Computed values

At the r2SCAN+rVV10//rev-vdW-DF2 level, CH3CHC* → CH2CHC* + H* on the Mo/N-terminated β-Mo2N(001) surface (remark: the same calculation in rev-vdW-DF2 missed its lab check) shows an activation barrier from the adsorbed reactant of 0.81 eV.
According to PBE0-D3(BJ), gaseous MoCl4(NH2) has a dipole moment of 2.47 D, a HOMO energy of -7.53 eV, a calculated HOMO-LUMO gap of 2.70 eV, a zero-point energy of 83.8 kJ/mol, a standard entropy at 298 K of 404 J/(mol K) and a harmonic wavenumber of the strongest infrared band of 379 cm-1.
At the HSE level, Si,C-codoped wurtzite AlN with 4.17% of the cation sites occupied by Si and 4.17% of the anion sites by C (stress-free, Al46Si2C2N46 SQS supercell, one configuration) (remark: the same calculation in r2SCAN+rVV10 missed its lab check) shows an electromechanical coupling kt² of 7.0 %.
According to LAK + Boltzmann transport with a constant relaxation time, As4MgRh6 [#187] (at the r2SCAN equilibrium geometry) (remark: the same calculation in r2SCAN missed its lab check on Hall coefficients for a constant mean free path) has an ordinary weak-field Hall coefficient at 295 K (negative if electron-like) (field along a) of 0.541 ×10⁻¹⁰ m³/C, an ordinary weak-field Hall coefficient at 295 K (negative if electron-like) (field along c) of 3.28 ×10⁻¹⁰ m³/C and an ordinary weak-field Hall coefficient at 295 K (negative if electron-like) (averaged over directions) of 1.46 ×10⁻¹⁰ m³/C.
At the r2SCAN+rVV10 level, calcium- and titanium-codoped wurtzite AlN, with 16.7% and 16.7% of cation sites occupied, respectively ((0001) monodomain film, in-plane biaxial strain 0%, a single quasi-random Al32Ca8Ti8N48 configuration) (remark: not checked against measurements) shows an elastic constant C11 of 289 GPa, an elastic constant C12 of 135 GPa, an elastic constant C13 of 114 GPa, an elastic constant C33 of 243 GPa and an elastic constant C44 of 85 GPa.
According to PBEsol (partly with r2SCAN force constants) + Boltzmann transport (3- and 4-phonon scattering), alpha-gallium(III) oxide [#167] (directionally averaged) (remark: not checked against measurements) has a lattice thermal conductivity at 300 K (isotopically pure) of 15.4 W/(m K).
According to harmonic transition-state theory on r2SCAN+rVV10//rev-vdW-DF2, the reaction Mo((CH3)3CN)2(N(CH3)2)* → Mo((CH3)3CN)(N(CH3)2)* + (CH3)3CN* on Si-terminated hexagonal MoSi2(10-11) (remark: the same calculation in rev-vdW-DF2 missed its lab check on barriers) has a log10 of the forward rate constant in s⁻¹ (200 °C) of 7.4, a log10 of the forward rate constant in s⁻¹ (300 °C) of 8.3, a log10 of the forward rate constant in s⁻¹ (400 °C) of 9.0 and a log10 of the backward rate constant in s⁻¹ (300 °C, per site at unit coverages) of 3.9.
According to HSE06 on r2SCAN geometries, an In atom (bonded to 6 O; 3.94 Å from the defect) at an O vacancy holding one H (charge +1; as H on metal; the missing O was bonded to 1 Ga and 2 Zn; nearest metals Ga at 1.5 Å, Zn at 2.0 Å, Zn at 2.6 Å, Ga at 2.9 Å and Ga at 2.9 Å) in a-InGaZnO4 cooled at a rate of 3 × 10¹² K/s (remark: such values missed their lab check, which had only other elements; a learned potential made the glass; includes a lasting rearrangement of the glass) has a quadrupole coupling C_Q of ¹¹⁵In of -267 MHz.
According to transition-state theory on rev-vdW-DF2//r2SCAN+rVV10, the reaction O-H* + HfI4 → O-HfI3* + HI at a full inhibitor layer of acetylacetone (enol) (bound by Hacac + OH* → C5H7O2* + H2O; 3.3 per nm²), less one molecule per cell, on amorphous HfO2 with 6.7 OH/nm² (cell footprint 1.19 nm², gas pressure set to 10 Pa) (remark: not checked against measurements; one patch of a glass that a learned potential made; the separated products may be too high; with estimated vibrations) has a Arrhenius activation energy of desorption of the gaseous product (250 °C) of 0.39 eV and a log10 of the rate constant of desorption of the gaseous product in s⁻¹ (250 °C) of 11.7.
According to rev-vdW-DF2, S substituting for Cu at the coincidence interface of Al-terminated θ-CuAl2(001) with two sheets of graphene (one solute atom per 1.08 nm², matched at 3:20 surface cells, rotated by 15°, graphene strained by 3.5% and -0.4%) (remark: not checked against measurements; an idealized interface, with no sites tried inside the graphene; the solute relaxes over 1 Å off that site) has a segregation energy from a substitutional site in bulk CuAl2 (negative if bound) (most stable site) of -1.52 eV.
According to RPBE on rescaled rev-vdW-DF2 geometries, Ni in place of one Si atom 3.1 Å below the Ni-terminated δ-Ni2Si(100) surface (crystal axes b, a, c in order of increasing length) (remark: the same calculation in rev-vdW-DF2 missed its lab check on pure metals) has a segregation energy (from the like site 3.5 Å deep, negative if this site is favored) of 0.25 eV.
At the r2SCAN+rVV10 level, SiI4 adsorbed on the amorphous SiO2 surface carrying 4.1 OH per square nanometre (associative (non-dissociative) adsorption at 0.69 nm⁻²) (remark: one small patch, and a learned potential made the glass; the surface is metastable, as it has a lower form) shows a shortest hydrogen bond (O-H···I, from the surface's H to the acceptor) of 2.63 Å and a largest change in I-Si bond length on adsorption of 0.027 Å.
At the HSE06 on r2SCAN+rVV10 geometries level, the polar Pca2₁ phase of ZrO2 with 3.12 cat.% Sc and F on 1.56% of anion sites (zero stress, single Zr31ScO63F SQS, lowest-energy unconstrained switching path found, 32 f.u. reversed) (remark: not checked against measurements; its saddle is one of uniform reversal) shows a switching barrier of 42.9 meV per formula unit.
At the RPBE + transition-state theory with r2SCAN vibrations level, Al_W-V_W pair in Al5W [#182] (remark: the same calculation in r2SCAN missed its lab check on diffusion in compounds; its lowest form is Al vacancy plus 2 × Al on W's site) shows a log10 of the defect's own diffusion coefficient in cm²/s at 300 °C (along c) of -37.4.
According to r²SCAN, the hcp Ti(0001) / Si-terminated fluorite CoSi2(111) junction (listed from the bottom up, matched at 12:7 surface cells, strained by up to 1.1%, each crystal's close-packed rows turned from the last one's by 11°) (remark: an idealized interface) has an interlayer spacing (between the lower Ti and the upper CoSi2) of 1.81 Å, a shortest Ti-Si distance (between the lower Ti and the upper CoSi2) of 2.49 Å and a shortest Ti-Co distance (between the lower Ti and the upper CoSi2) of 2.59 Å.
At the optB88-vdW//rev-vdW-DF2 level, the surface dissociation step C2H2(ad) → 2 CH(ad) on iridium(111) (remark: not checked against measurements) shows a reaction energy (each species adsorbed separately) of -0.56 eV.
At the ωB97M-V//ωB97X-D3(BJ) level, gaseous MnCp(NH2) (name: amido(cyclopentadienyl)manganese) shows a N 2p share of the orbital emptied by vertical ionization of 46 %, a C 2p share of the orbital emptied by vertical ionization of 35 %, a Mn 3d share of the orbital emptied by vertical ionization of 18 % and a root-mean-square radius of the orbital emptied by vertical ionization of 2.2 Å.
At the HISS level, Ru_Zr in monoclinic zirconium dioxide [#14] (net magnetization 1 μB (q = -3), 0 μB (q = -4), metastable geometry for q = -3) (remark: one charge is never the lowest (negative U); a lower electronic state was found; such values missed their lab check) shows a vertical photoionization energy (electron release from charge -4) of 2.44 eV.
At the ωB97X-D3(BJ) level, the gas-phase protolysis Co(tmeda)Cl2 + N2H4 → Co(NH2NH)(tmeda)Cl + HCl (tmeda: tetramethylethylenediamine) shows a Co-Cl distance (reacting bond in the first reactant) of 2.21 Å, a Co-Cl Mayer bond order (reacting bond in the first reactant) of 0.85, a Hirshfeld charge on the Co in the first reactant of 0.26 e, a H-N distance (reacting bond in the second reactant) of 1.02 Å and a H-N Mayer bond order (reacting bond in the second reactant) of 0.99.
According to rev-vdW-DF2 on r2SCAN+rVV10 geometries, the reaction Si-O + NH3 → Si-NH2 + H-O of one molecule with one Si-O bond in low-k organosilicate glass (SiCOH) with a 1:1 CH3:Si ratio (Si22C22O33H66 supercell) (representative scissile bond of 1.62 Å, attacked Si center bearing 3 O and 1 C, departing O 2-fold coordinated by Si with a bond angle of 150°) (remark: the same calculation in r2SCAN+rVV10 missed its lab check on reaction energies; the glass is a bond-switching model) has a reaction energy (from the free gas and the empty glass, negative if favourable) of 0.33 eV.
At the PBEsol ΔSCF on r2SCAN+rVV10 geometries level, a C atom (in C6H14NSi; bonded to H, N and 2 C; one of 2 alike) of reacted SiH3(NiPr2) (split into C6H14NSi (on Ru) and 3 × H (on Ru)) on bare Ru(0001) (coverage 0.99 per nm²) (remark: not checked against measurements; other products may be lower; the hole is probably overscreened in this small cell; a charge-transfer final state, so the main line may lie higher) shows a core-level C 1s binding-energy shift (relative to C bonded to H, N and 2 C in gaseous SiH3(NiPr2), after adding the adsorbate-free surface's work function) of -0.38 eV.
At the transition-state theory on r2SCAN+rVV10 level, bis(ethylcyclopentadienyl)ruthenium adsorbed on a full inhibitor layer of trichloro(propyl)silane (bound by Si(nPr)Cl3 → SiC3H7Cl2* + Cl*; 1.7 per nm²), less one molecule per cell, on bare TiN(100) (1.78 nm² cell, gas at 10 Pa) (remark: not checked against measurements; with estimated vibrations) shows a log10 of the equilibrium fractional coverage by the intact molecule, ignoring reactions (250 °C) of -0.1.
According to PBEsol ΔSCF on r2SCAN+rVV10 geometries, a surface Ni atom (bonded to H, 6 Al and 4 Ni; 0.2 Å below the adsorbate-free surface's top heavy atom; one of 2 alike) beside reacted HBr (split into Br (on Al and Ni) and H (on Ni)) on bare NiAl(110) (coverage 1.08 per nm²) (remark: its lab check passed, but had no case like this; other products may be lower) has a core-level Ni 2p3/2 binding energy (from the Fermi level, calibrated to one measured line) of 852.76 eV and a core-level Ni 2p3/2 binding-energy shift (relative to the substrate's own line) of -0.11 eV.
At the GGA-PBEsol level, tantalum mononitride [#187] (WC-type crystal, [0001] tensile test, cell otherwise free to relax) (remark: past the first instability in r2SCAN) shows a true tensile stress (at 32.5% tensile strain) of 118.1 GPa, a true tensile stress (at 35% tensile strain) of 116.6 GPa and a true tensile stress (at 37.5% tensile strain) of 113.7 GPa.
According to r2SCAN+rVV10, the polar Pca2₁ phase of HfO2 with 12.5 cat.% La and F on 6.25% of anion sites (stress-free, Hf28La4O60F4 SQS supercell, one configuration) has a mean Bader charge of La of 2.16 e, a mean Bader charge of Hf of 2.73 e, a mean Bader charge of O of -1.36 e and a mean Bader charge of F of -0.81 e.
At the ωB97M-V//ωB97X-D3(BJ) level, the gas-phase dissociation SiF2(OH) → SiF2 + OH (remark: not checked against measurements) shows a bond dissociation energy at 0 K of 3.20 eV.
According to HSE06 on r2SCAN+rVV10 geometries, rutile TiO2 with 2 Ti replaced by Y and 1 oxygen vacancy in a supercell of 8 formula units ((001) film held at +2% biaxial epitaxial strain, most favorable configuration found, Imm2 (No. 44)) (remark: not checked against measurements) has a calculated band gap of 4.16 eV.
At the r2SCAN+rVV10 on rev-vdW-DF2 geometries level, an ordered monolayer of the phosphonic acid C12H27O3P (R-PO(OH)2 → RPO3H* + H*, R = dodecyl, H* on a surface anion) on bare (0001) surface of α-Al2O3 (Γ = 2.56 molecules nm⁻², 1/cell) (remark: this kind of calculation missed its lab check; such changes were mostly too negative; protons moved, so the layer isn't quite the equation's product; includes a rearrangement of the surface) shows a change in work function on coating (the step in the vacuum level, with no band bending) of -0.26 eV.
According to r2SCAN+rVV10//rev-vdW-DF2, the reaction Ti(CH3)Cl2* → TiCl2* + CH3* on Al-terminated γ-TiAl(110) (remark: the same calculation in rev-vdW-DF2 missed its lab check; the energy of spin polarization is rev-vdW-DF2's; the saddle has no imaginary mode on a rigid slab; the saddle is mainly another motion than the bond's breaking; the slab's lower magnetic state isn't used) has an activation barrier from the adsorbed reactant of 0.72 eV.
According to r2SCAN+rVV10, cubic (zinc blende) Al0.67Sc0.33N with 18.8 cation% substitutional Mg and compensating N vacancies (6.25% of N sites) (stress-free, Al23Sc16Mg9N45 SQS supercell, one configuration) has an effective coordination number of N of 3.7 and a mean bond length of N of 1.963 Å.
At the HSE06 on r2SCAN geometries level, a Zn atom (neighbours O at 1.96, 1.98 and 2.06 Å; H at 1.67 Å; nearest metal In at 2.92 Å; 1.67 Å from the defect) at interstitial H (charge -1; as H on metal; nearest metals Zn at 1.7 Å, In at 1.8 Å, Ga at 2.8 Å, In at 3.2 Å and Zn at 3.2 Å) in amorphous In-Ga-Zn-O (In:Ga:Zn = 1:3:2) (remark: such values missed their lab check; a learned potential made the glass; the structure isn't a minimum in HSE06; usually not the lowest form at this charge) shows a quadrupole coupling C_Q of ⁶⁷Zn of 20.2 MHz and a field-gradient asymmetry η of 0.32.
According to HSE, nitrogen incorporated in place of oxygen in an amorphous In-Ga-O network (In-to-Ga ratio of 1 to 2) (at an O site with original Ga–O bond lengths of 1.87, 1.88 and 2.04 Å, E_F at the CBM, referenced to ½N2 and ½O2) (remark: a learned potential made the glass; not checked against measurements, and a related check on crystals missed; a single hole may be bound too weakly; one site in one model) has a formation energy (charge 0) of 4.37 eV.